Calculated properties

Palladium on the silicon site in 4H-CSi (4H polytype, hexagonal (h) Si site, charge -1, 3 unpaired electrons) was studied in HSE06 (partly with r²SCAN force constants) + T-matrix (remark: not checked against measurements; the defect's scattering is probably a little low; a weak resonance can come from the cell's size; leaves out scattering by the defect's spin or reorientation; from a small supercell, whose images affect the defect strongly), where its ν_res for phonon scattering equals 4.0 THz.